Simulation summary

monoclinic Ta4CN3 (space group P2/m) by DFT-LDA (remark: doubtful: it includes the strain energy of another functional's geometry) -> enthalpy of formation -1.28 eV/atom
orthorhombic In4AsP2Te (space group Cmmm) by MACE-MPA-0 (machine-learned potential) -> K0 64 GPa
monoclinic HfCs2Cl2I4 (space group C2/m) by MS0 -> enthalpy of formation -1.68 eV/atom
trigonal Ga5InSb5As (space group P3m1) by TM (remark: doubtful: it includes the strain energy of another functional's geometry) -> enthalpy of formation -0.08 eV/atom
rhombohedral Zn3Be2SSe4 (space group R3m), at 6 GPa by GGA-PBEsol -> calculated direct band gap 2.111 eV
MgBe2As2 (space group P-3m1) by MS2 -> calculated direct band gap 2.818 eV
Ti2AlN (space group P63/mmc), +3.38% shear strain between [0001] and [11-20] by SCAN+rVV10 -> electronic density of states near the Fermi level (within about 0.2 eV) 0.433 states/eV per atom, energy difference ΔE with respect to the unstrained lattice 5.853 meV/atom, shear stress σs 4.736 GPa
hexagonal W3RuCN3 (space group P-6m2) by BEEF-vdW -> calculated bandgap energy 0.00 eV
tetragonal Cu2OSe (space group I-42d) by DFT-LDA (remark: doubtful: it includes the strain energy of another functional's geometry) -> enthalpy of formation -0.38 eV/atom
trigonal Zn3Cd2HgTe6 (space group P3m1) by GGA-PBEsol -> K0 45 GPa
monoclinic ZnB2O4 (space group C2/c) by HISS -> cell volume per atom 8.0 A^3/atom
tetragonal TiTlAuAg2S4 (space group P-42m) by PET-OMat-S (machine-learned potential) -> cell volume per atom 26.2 A^3/atom
PbCd4S3Se2 (space group C2/m) by PET-MAD-S 1.6 (machine-learned potential) -> Voigt–Reuss–Hill shear modulus 30.35 GPa, E_VRH 78.94 GPa, Hill-averaged Poisson ratio 0.300, vL (polycrystal) 3.978 km s⁻¹, transverse wave speed cT in a polycrystalline solid 2.125 km s⁻¹, elastic-constant Debye temperature TD 250.3 K
hexagonal Zn3SiAl (space group P6_3mc) by r²SCAN -> volumetric mass density 5.618 g/cm3, average nearest-neighbor distance ⟨dNN⟩ 2.702 Å, a-axis length 2.809 Å, lattice parameter c 21.73 Å, average of the 12 shortest interatomic distances from the Si site 2.752 Å
Cu2InGaO4 (space group C2/m) by evGW0@r2SCAN -> calculated direct band gap 2.163 eV
C40 TiSi2 (space group P6_222) by RPA@r2SCAN -> enthalpy of formation -0.45 eV/atom [experiment: TiSi2 (Fddd): formation enthalpy = -42.9 kcal/mol (298 K)]
tetragonal ZnBeS2 (space group P-4m2), +1.5% uniaxial strain along [001] by mBEEF -> energy difference ΔE with respect to the unstrained lattice 1.038 meV/atom, uniaxial stress (tension positive) 1.203 GPa
Sc2IrCu (space group Fm-3m), +2.4% biaxial strain in the (110) plane by DFT-LDA (remark: without LO-TO splitting) -> highest optical phonon frequency at Γ 280 cm-1
hexagonal GaHf2O (space group P6_3/mmc) by r²SCAN -> lowest ω_opt(Γ) (< 0 if imaginary) 58.38 cm-1
monoclinic In2Cu2S3Te (space group C2) by r²SCAN -> cell volume per atom 23.2 A^3/atom
trigonal CdSr2Br6 (space group P-31m), at 1.5 GPa by r2SCAN+D3(BJ) (remark: without LO-TO splitting) -> highest optical phonon frequency at Γ 169 cm-1
rhombohedral InCsBr2 (space group R-3m), +1.5% biaxial strain in the (0001) plane by GGA-PBEsol -> energy difference ΔE with respect to the unstrained lattice 0.735 meV/atom, mean in-plane stress σ∥ (positive = tensile) 0.194 GPa
tetragonal B4NPAs2 (space group P-4m2) by PET-OMAD-S (machine-learned potential) (remark: doubtful: the cell is unstable against strain in DFT) -> C11 345.6 GPa, C12 59.46 GPa, C13 84.02 GPa, C33 337.7 GPa, C44 -503.9 GPa
trigonal AlInScN3 (space group P3m1), at 8 GPa by MS-B86bl -> cell volume per atom 10.6 A^3/atom
orthorhombic FeO (space group Cmc2_1), on the lattice of CoO by AM05 -> calculated bandgap energy 0.00 eV
cubic Al3Fe5 (space group Im-3m) by DFT-LDA -> cell volume per atom 10.9 A^3/atom
NbW2Mo9 (space group Immm), -0.75% biaxial strain in the (010) plane by r2SCAN+SOC -> cell volume per atom 15.7 A^3/atom
V3Ag (space group Pm-3n) by r²SCAN (remark: doubtful) -> K0 173 GPa
tetragonal In2Zn2NiPdZr2 (space group P-4m2) by GGA-PBEsol -> enthalpy of formation -0.41 eV/atom
MnCoGa (space group I4mm) by PET-OMat-S (machine-learned potential) -> C44 83.04 GPa, Hill-averaged Poisson ratio 0.326
YMn2O6 (space group P-31m) by SevenNet-0 (machine-learned potential) -> lowest ω_opt(Γ) (< 0 if imaginary) 138.6 cm-1
Heusler Ru2VSi, at 10 GPa by HSE (remark: not the ground state) -> lowest ω_opt(Γ) (< 0 if imaginary) 259.5 cm-1